crystal & system & theory & mean density of states in a window of roughly ±0.2 eV centred on EF [states/eV per atom] & ⟨vF⟩ [10⁵ m/s] & total energy per atom referenced to zero strain [meV/atom] & applied uniaxial stress (σ > 0 for tension) [GPa] \\
\hline
delta-hafnium nitride & uniaxial [111] strain of +2.4% & DFT-HSE06 & 0.263 & 12.16 & 6.877 & 7.675 \\